Computed values

We ran MS0 on orthorhombic AlSiP3(100) surface (space group Pnma) (8.8 Å slab) (remark: doubtful: it includes the strain energy of another functional's geometry) and found that its specific surface energy is 0.8 J/m2.
We ran DFT-PBEsol on a (100) slab of tetragonal Ti2NbGe2 (titanium niobium germanide) (space group P4/mbm) (6.8 Å slab) and found that its specific surface energy is 2.5 J/m2.
When hexagonal intermetallic MoRu2(0001) surface (space group P63/mmc) (13.0 Å slab) is calculated with DFT-r2SCAN, the specific surface energy is 2.2 J/m2.
When the (100) surface of TiAl3N4 (space group I4/mmm) (4.1 Å film) is calculated with DFT-HSE06 (remark: doubtful: it includes the strain energy of another functional's geometry), the specific surface energy is 1.5 J/m2.
When the (11-20) surface of CuIrS2 (space group R-3m) (14.3 Å film) is calculated with DFT-PBEsol, the specific surface energy is 1.1 J/m2.
When orthorhombic intermetallic Cr5Fe3(010) surface (space group Cmmm) (3.9 Å slab) is calculated with SevenNet-l3i5 (machine-learned potential), the specific surface energy is 3.2 J/m2.
When the (010) surface of CuGeO3 (space group P21/c) (13.5 Å film) is calculated with DFT-HSE06 (remark: doubtful: two programs disagree under PBEsol), the specific surface energy is 1.2 J/m2.
When the (100) surface of Fe2NiAs (space group I4/mmm) (5.2 Å film) is calculated with DFT-PBEsol, the specific surface energy is 1.9 J/m2.
We ran vdW-DF3-opt2 on the (110) surface of Zr8N3O2 (space group C2/m) (5.5 Å film) (remark: doubtful: it includes the strain energy of another functional's geometry) and found that its specific surface energy is 2.0 J/m2.
We ran MACE-MPA-0 (machine-learned potential) on trigonal intermetallic Ba5Sr2Au2(11-20) surface (space group P-3m1) (4.5 Å slab) and found that its specific surface energy is 0.3 J/m2.
When the (010) surface of Cs2SnZn2Te4 (space group C2/m) (9.0 Å film) is calculated with vdW-DF3-opt1 (remark: doubtful: it includes the strain energy of another functional's geometry), the specific surface energy is 0.3 J/m2.
When tetragonal intermetallic Ti4AgAl5(110) surface (space group P4/mmm) (6.0 Å slab) is calculated with EAM (force field), the specific surface energy is 1.1 J/m2.